1. BiCuSe2 in Pnma, at 300 K: r²SCAN+rVV10 cutoff frequency for 50% of the phonon heat transport in 100 nm grains 30 cm-1, cutoff frequency for 90% of the phonon heat transport in 100 nm grains 66 cm-1